{"formula": "AuCeSb", "sg": "P63/mmc", "xc": "r2SCAN+rVV10", "nearest neighbours (Au–Sb) [Å]": 2.81, "nearest neighbours (Ce–Au) [Å]": 3.06, "nearest neighbours (Ce–Sb) [Å]": 3.26}
{"formula": "Au4BiIn", "sg": "F-43m", "xc": "r2SCAN", "nearest neighbours (Au–Au) [Å]": 2.81, "nearest neighbours (Au–Bi) [Å]": 3.30, "nearest neighbours (Au–In) [Å]": 3.30}
{"formula": "PtSb2Sc6", "sg": "P-62m", "xc": "r2SCAN", "nearest neighbours (Sc–Pt) [Å]": 2.72, "nearest neighbours (Sc–Sb) [Å]": 2.99}
{"formula": "BeNa2Te2", "sg": "Ibam", "xc": "r2SCAN+rVV10", "nearest neighbours (Be–Te) [Å]": 2.49, "nearest neighbours (Na–Te) [Å]": 3.14}
{"formula": "TmMnO3", "sg": "Pnma", "xc": "r2SCAN+U", "nearest neighbours (Mn–O) [Å]": 1.91, "nearest neighbours (Tm–O) [Å]": 2.19}
{"formula": "F7Na3Np", "sg": "Cm", "xc": "r2SCAN+U", "nearest neighbours (Np–F) [Å]": 2.18, "nearest neighbours (Na–F) [Å]": 2.26}
{"formula": "C24H32N6NiO12", "sg": "P-1", "xc": "r2SCAN+rVV10", "nearest neighbours (Ni–O) [Å]": 2.03}
{"formula": "La2PdPt2Sn3Yb", "sg": "Amm2", "xc": "r2SCAN", "nearest neighbours (Pd–Sn) [Å]": 2.80, "nearest neighbours (Pt–Sn) [Å]": 2.86, "nearest neighbours (Yb–Pt) [Å]": 3.08, "nearest neighbours (La–Pt) [Å]": 3.09}
{"formula": "IrNiW2", "sg": "Pmmm", "xc": "r2SCAN", "nearest neighbours (W–W) [Å]": 2.61, "nearest neighbours (Ni–Ir) [Å]": 2.67}
{"formula": "FrSbF6", "sg": "R-3", "xc": "r2SCAN", "nearest neighbours (Sb–F) [Å]": 1.90, "nearest neighbours (Fr–F) [Å]": 3.19}
{"formula": "Nd5O12V2", "sg": "P-1", "xc": "r2SCAN+U", "nearest neighbours (V–O) [Å]": 1.76, "nearest neighbours (Nd–O) [Å]": 2.37}
{"formula": "As2Ge3P", "sg": "C2/m", "xc": "r2SCAN+rVV10", "nearest neighbours (Ge–P) [Å]": 2.34, "nearest neighbours (Ge–As) [Å]": 2.44, "nearest neighbours (Ge–Ge) [Å]": 2.45}
{"formula": "SiAsPo3", "sg": "R-3", "xc": "r2SCAN+rVV10", "nearest neighbours (Si–Si) [Å]": 2.29, "nearest neighbours (Si–Po) [Å]": 2.63, "nearest neighbours (As–Po) [Å]": 2.99}
{"formula": "CsRb3S8W2", "sg": "P-3m1", "xc": "r2SCAN+rVV10", "nearest neighbours (W–S) [Å]": 2.17, "nearest neighbours (Rb–S) [Å]": 3.17, "nearest neighbours (Cs–S) [Å]": 3.43}
{"formula": "Cs2F12SrV3", "sg": "C2/m", "xc": "r2SCAN+U", "nearest neighbours (V–F) [Å]": 1.91, "nearest neighbours (Sr–F) [Å]": 2.37, "nearest neighbours (Cs–F) [Å]": 3.04}
{"formula": "CMn2Si2Zr2", "sg": "C2/m", "xc": "r2SCAN", "nearest neighbours (Mn–C) [Å]": 1.83, "nearest neighbours (Mn–Si) [Å]": 2.30, "nearest neighbours (Zr–C) [Å]": 2.42}
{"formula": "Ru2SeS3", "sg": "P21", "xc": "r2SCAN", "nearest neighbours (S–S) [Å]": 2.24, "nearest neighbours (Se–S) [Å]": 2.30, "nearest neighbours (Ru–S) [Å]": 2.34}
{"formula": "Sc4AgZnAl2", "sg": "R-3m", "xc": "r2SCAN", "nearest neighbours (Sc–Zn) [Å]": 2.90, "nearest neighbours (Sc–Al) [Å]": 2.92, "nearest neighbours (Sc–Ag) [Å]": 2.95}
{"formula": "Hf4RhAg", "sg": "P4/mmm", "xc": "r2SCAN", "nearest neighbours (Hf–Rh) [Å]": 2.82, "nearest neighbours (Hf–Ag) [Å]": 3.00}
{"formula": "Mn2Pd4SbSn", "sg": "R-3m", "xc": "r2SCAN", "nearest neighbours (Mn–Pd) [Å]": 2.75, "nearest neighbours (Pd–Sn) [Å]": 2.77, "nearest neighbours (Pd–Sb) [Å]": 2.78}
{"formula": "Ir3La2PtSb4", "sg": "P-4m2", "xc": "r2SCAN", "nearest neighbours (Ir–Sb) [Å]": 2.59, "nearest neighbours (Pt–Sb) [Å]": 2.68, "nearest neighbours (La–Ir) [Å]": 3.44}
{"formula": "Ca3GeSe4", "sg": "Pmm2", "xc": "r2SCAN+rVV10", "nearest neighbours (Ge–Se) [Å]": 2.65, "nearest neighbours (Ca–Se) [Å]": 2.92}
{"formula": "Ba3In3Sn8", "sg": "Immm", "xc": "r2SCAN", "nearest neighbours (In–Sn) [Å]": 3.04, "nearest neighbours (Sn–Sn) [Å]": 3.06, "nearest neighbours (In–In) [Å]": 3.39, "nearest neighbours (Ba–In) [Å]": 3.59, "nearest neighbours (Ba–Sn) [Å]": 3.73}
{"formula": "Pd8SbSe2", "sg": "C2/m", "xc": "r2SCAN", "nearest neighbours (Pd–Se) [Å]": 2.46, "nearest neighbours (Pd–Sb) [Å]": 2.74}